DFT results

Calculations on a random alloy of LaV0.125Y0.875O3 in Pnma with r2SCAN+U yield an energy of formation of -3.8 eV per atom.
With r2SCAN+rVV10, we obtain for monoclinic Ba6PdP in C2/m, no. 12 an energy of formation of -0.5 eV per atom.
Calculations on a configurationally random alloy of Pd0.25Ir0.75Ge in Pnma, no. 62 with DFT (r2SCAN) yield an energy of formation of -0.4 eV per atom.
With DFT (r2SCAN), we obtain for a configurationally random alloy of SrHf0.125Zr0.875O3 in Pnma, no. 62 an energy of formation of -3.6 eV per atom.